compound & symmetry & method & remark & result \\
\hline
IrAg2O4 & C2/m, No. 12 & r2SCAN meta-GGA & the magnetic order is undecided & magnetization M 0.12 μ_B/atom \\
Ir6HfY5 & Cmmm, No. 65 & r2SCAN meta-GGA & - & ΔHf -0.88 eV atom⁻¹ \\
YCI & C2/m, No. 12 & r2SCAN, from the optical spectrum & - & Drude plasma frequency 2.92 eV \\
AgCaSr & P2_1/c, No. 14 & r2SCAN meta-GGA & - & volume per atom 35.4 Å³/atom \\